Computed values

Calculations on the aqueous cleavage of the Si-O bond of Si-OH at a corner of the cube Si8O12, whose other corners bear H (a cluster model of SiO2) by HF (3 further explicit waters, etchant at 1 mol/L, associative path) with LC-ωPBE-D3(BJ)/SMD//B3LYP-D4 (remark: this method missed its lab check) yield a Gibbs energy barrier at 25 °C (largest rise from the reactants or any minimum reached first) of 62.9 kJ/mol and a log10 of the Eyring rate per bond in s⁻¹ (25 °C, 1 mol/L of etchant) of 1.8. With RPBE on r²SCAN geometries, we obtain for Zn migration by the vacancy mechanism in ZrC (space group Fm-3m) (on Zr's site, paired with a vacancy of Zr) (remark: not checked against measurements; a lower path may be missing; activation energies built on it missed their lab check) a migration barrier (in all three dimensions) of 4.15 eV and a top of the highest hop in which the guest moves (above the lowest guest-vacancy pair) of 3.14 eV. With harmonic transition-state theory on optB88-vdW//rev-vdW-DF2, we obtain for the reaction Co(tmeda)Cl2* → Co(CH3N(CH3)CH2CHN(CH3)CH3)Cl2* + H* on Si-terminated CoSi2(111) precovered with 8.1 Cl per nm² (1.49 nm² cell, tmeda: tetramethylethylenediamine) (remark: the same calculation in rev-vdW-DF2 missed its lab check on clean surfaces' barriers; the surface itself rearranges; the barrier may be far too high, as the path may not begin at the reactant's lowest pose; may be too fast, as any rise to the separated fragments isn't counted) a log10 of the forward rate constant in s⁻¹ (200 °C) of -10.6, a log10 of the forward rate constant in s⁻¹ (300 °C) of -6.5 and a log10 of the forward rate constant in s⁻¹ (400 °C) of -3.6. With HSE06, we obtain for the Be_{C}–Mg_{C} center in cubic C (space group Fd-3m, cubic) (in its lowest form at each charge) a lowest principal value of the elastic dipole (positive if it expands the crystal) (charge -1, Fermi level at the valence band top) of 20.0 eV, a middle principal value of the elastic dipole (positive if it expands the crystal) (charge -1, Fermi level at the valence band top) of 32.1 eV and a highest principal value of the elastic dipole (positive if it expands the crystal) (charge -1, Fermi level at the valence band top) of 42.1 eV. Calculations on an O atom (bonded to 2 In and 1 Ga; 2.57 Å from the defect) (the higher in coupling of 2 such) at interstitial H (charge +1; as a hydroxyl; nearest metals In at 2.7 Å, In at 2.7 Å, In at 2.8 Å, Ga at 3.1 Å and In at 3.5 Å) in amorphous indium-gallium oxide (3:1 In:Ga) with r2SCAN (remark: such values missed their lab check; a learned potential made the glass) yield a quadrupole coupling C_Q of ¹⁷O of 6.22 MHz and a field-gradient asymmetry η of 0.32. Calculations on the etch step (*N)2(*NH)HfF + HCl(g) → (*N)2HfClF···*NH2 (HCl adding across the Hf-N back bond (to *NH); Hf in place of the reacting Si atom; the site also has a dative bond to *NH) on β-Si3N4(0001) with 6.0 × 10¹⁴ NH2/cm² and 6.0 × 10¹⁴ NH/cm² (1.50 nm² cell) with r²SCAN+rVV10 yield a calculated gap of the thin slab with its surface states (before the step) of 3.83 eV and a calculated gap of the thin slab with its surface states (after the step, with any gaseous product gone) of 4.00 eV. Calculations on a Ga atom (bonded to 5 O; 3.42 Å from the defect) at an O vacancy with two H 3.9 and 4.1 Å away (charge 0; as two H on metals; the missing O was bonded to 3 Ga; the metals nearest to the vacant site are Ga at 2.1 Å, Ga at 2.1 Å, Ga at 2.8 Å, Ga at 2.9 Å and Ga at 2.9 Å) in amorphous indium-gallium oxide (1:5 In:Ga) with HSE06 on r²SCAN geometries (remark: such values missed their lab check; a learned potential made the glass; includes a lasting rearrangement of the glass) yield a quadrupole coupling C_Q of ⁷¹Ga of -13.8 MHz. With PBEsol ΔSCF on r²SCAN+rVV10 geometries, we obtain for an N atom (in C4H12N2Zr; bonded to 2 C and Zr) of the adsorbed product of the step O-H* + O-Zr(NMe2)3* → (O)2Zr(NMe2)2* + HNMe2 (earlier: Zr(NMe2)4 binds at O-H and loses NMe2 as HNMe2) on OH-terminated m-HfO2(-111) (terminal OH: 2.3 nm⁻², bridging OH: 2.3 nm⁻²) (coverage 0.76 per nm²) (remark: its lab check passed, but had no case like this; the product may have lower forms) a core-level N 1s binding energy (from the vacuum level of the adsorbate-free surface, calibrated to one measured line) of 402.76 eV. With HISS, we obtain for an O vacancy near the interface of SiO2 on relaxed Si0.25Ge0.75(001) (3.1 Å into the amorphous SiO2 from interface 1, at a site bonded to 2 Si) (remark: one site in one model; not converged with the cell's size; the same calculation in HSE06 missed its lab check) an effective correlation energy U (charge +1) of -1.94 eV. Calculations on substitutional carbon (C_O) with additional hydrogen near the a-HfO2/a-InGaZn4O7 heterointerface (6.2 Å into the amorphous InGaZn4O7 from interface 1) with TASK (remark: one site in one model; one charge is only metastable; the glass itself may hold the carrier; includes a wider rearrangement of the stack; an unsure charge correction; the same calculation in HSE06 missed its lab check) yield a transition level above valence band of amorphous InGaZn4O7 (+7/+5) of 2.59 eV and a transition level above valence band of amorphous InGaZn4O7 (+5/+4) of 3.11 eV. Calculations on an Ag_{Ga} center in 3C-GaP (net spin 1 μB at charge -1 and 0 μB at charge -2) with DD-r²SCAN (remark: such values missed their lab check) yield a vertical emission energy if radiative (electron capture at charge -1) of 1.33 eV, a vertical photoionization energy (electron release from charge -2) of 1.58 eV, a vertical emission energy if radiative (hole capture at charge -2) of 0.77 eV and a vertical photoionization energy (hole release from charge -1) of 1.03 eV. Calculations on a Ga atom (bonded to 4 O; 3.57 Å from the defect) at interstitial H (charge +1; as a hydroxyl; nearest metals Ga at 2.4 Å, Ga at 2.6 Å, Zn at 2.6 Å, Ga at 2.6 Å and Zn at 3.2 Å) in amorphous gallium-zinc oxide (2:1 Ga:Zn) with LAK on r²SCAN geometries (remark: such values missed their lab check; a learned potential made the glass) yield a quadrupole coupling C_Q of ⁷¹Ga of -14.4 MHz. With LDA + Kubo-Greenwood on PBEsol geometries, we obtain for randomly distributed Pt_Ru substitutional defects in cubic RuAl (space group Pm-3m, cubic) (11.8 per 100 lattice sites, or 24% of the Ru sites, atoms at rest, averaged over directions) a residual resistivity of 14.0 μΩ cm and a residual resistivity per defect concentration of 1.2 μΩ cm per % of sites. Calculations on perovskite BaTiO3 with 6 Pb for Ba in 8 formula units (one quasi-random cell, stress-free, space group P4mm, pseudocubic axes a ≤ b ≤ c) with r²SCAN+rVV10 (remark: this method missed its lab check; the cell is polar, so this may be a frozen ferroelectric's response) yield a soft-mode frequency along a of 69 cm-1, a soft-mode frequency along b of 69 cm-1, a soft-mode frequency along c of 97 cm-1, a soft-mode share of the ionic permittivity along a of 0.33, a soft-mode share of the ionic permittivity along b of 0.33 and a soft-mode share of the ionic permittivity along c of 0.12. With TASK on r²SCAN geometries, we obtain for MgZnO2, Pmc2₁ phase, with 6.25% of Mg replaced by Mo (1.3 × 10^21 cm^-3) (ordered alloy, periodic array of neutral dopants, at the undoped r2SCAN lattice, site symmetry 1, no spin-orbit coupling) (remark: not checked against measurements; another form is close in energy, and other methods may prefer it; its carriers are neither clearly free nor bound) a calculated mean energy of the lowest majority-spin impurity band in the gap (above the valence band edge) of 2.49 eV, a calculated bottom of the lowest majority-spin impurity band in the gap (above the valence band edge) of 2.48 eV, a calculated top of the lowest majority-spin impurity band in the gap (above the valence band edge) of 2.49 eV, a filling of the lowest majority-spin impurity band in the gap of 100 %, a share on Mo of the lowest majority-spin impurity band in the gap of 79 % and a share on Mo's neighbors of the lowest majority-spin impurity band in the gap of 15 %. Calculations on the cleavage of adsorbed H2O2 to adsorbed OOH plus adsorbed H on Mo(110) precovered to 1.1 PhMe per nm² (1.75 nm² cell) with rev-vdW-DF2 (remark: this method missed its lab check on clean surfaces' barriers; only an estimate, as no saddle converged; a reactant or product has no intact minimum) yield an energy of the transition state relative to the gas-phase reactant of -0.80 eV.